Computed values

formula; case; method; Bader charge of the reacting Ga atom at the transition state [e]; Bader charge of the reacting Sn atom at the transition state [e]; Bader charge of the reacting N atom at the transition state [e]
hydroxylated β-Ga₂O₃(010) with 5.8 terminal and 5.8 bridging OH/nm²; "reaction O-SnMe(NMe2)2* + H2O → O-SnMe(NMe2)(OH)* + HNMe2 (co-reactant's ligand exchange; following O-H* + SnMe(NMe2)3 → O-SnMe(NMe2)2* + HNMe2; the grafted Sn is bonded to one O and one OH of the surface), 1.37 nm² slab cell"; r2SCAN+rVV10; 1.98; 2.19; -1.24